Within r2SCAN+rVV10, I-covered Cu(100) at a coverage of 11.8 I atoms/nm², starting from the clean surface (1.01 nm² cell) (remark: a rebuilt layer, which a real surface needn't reach) is found to have a number of broken back bonds in the cell of 21. Within r2SCAN+rVV10, Si0.5Ge0.5(100), with OH on each dimer's Si and H on its Ge, on alternate sides of the row, after replacing 2.4 OH per nm² by Cl (1.23 nm² cell) (remark: one random arrangement of the alloy) is found to have a number of broken back bonds in the cell of 0.0. the initially clean wurtzite ZnO(10-10) surface after adsorption of 1.5 HF molecules per nm² (1.34 nm² cell) was studied in r2SCAN+rVV10, where its number of broken back bonds in the cell equals 0.0. Si(100)-(2×1), with one H on each dimer atom, after replacing 6.8 H per nm² by I (1.18 nm² cell) was studied in r2SCAN+rVV10, where its number of broken back bonds in the cell equals 0.0. F-covered Al(110) at a coverage of 13.3 F atoms/nm², starting from the clean surface (0.90 nm² cell) was studied in r2SCAN+rVV10 (remark: a rebuilt layer, which a real surface needn't reach), where its number of broken back bonds in the cell equals 28. Within r2SCAN+rVV10, AlN(0001), with NH2 on three in four of the top Al atoms and NH3 on the rest, after replacing 3.0 NH2 per nm² by F (1.00 nm² cell) (remark: the polar slab has an unscreened field) is found to have a number of broken back bonds in the cell of 0.0. surface-aminated monoclinic HfO2(001) with 3.8 × 10¹⁴ bridging NH2/cm² and 3.8 × 10¹⁴ bridging OH/cm², after adsorption of 5.7 × 10¹⁴ HCl/cm² (1.05 nm² cell) was studied in r2SCAN+rVV10 (remark: a rebuilt layer, which a real surface needn't reach; the starting surface has a lower form), where its number of broken back bonds in the cell equals 5. Within r2SCAN+rVV10, hydroxylated rutile SnO2(110), with 4.7 terminal OH and 4.7 bridging OH per nm², after adsorbing 1.6 HF per nm² (1.29 nm² cell) (remark: sensitive to the slab's thickness) is found to have a number of broken back bonds in the cell of 0.0.